compound, system, method, remark, surface-normal component of the infrared intensity per cell [km/mol]
Ge(100)-(2×1):H with one H bonded to each Ge of every dimer, "band of the rock of CH2 bonded to C and N (mixed with the rock of CH3 bonded to C; rock of CH3 bonded to N; the higher in wavenumber of 2 such; 2 modes per cell) at the reacting site after the step Ge-H* + Hf(NEtMe)4 → Ge-Hf(NEtMe)3* + HNEtMe, computational cell 1.3 nm² in area", r²SCAN+rVV10, "not checked against measurements; this method's intensities are noisy on Si and Ge, and weak ones by twofold or more; the product may have lower forms", 4.7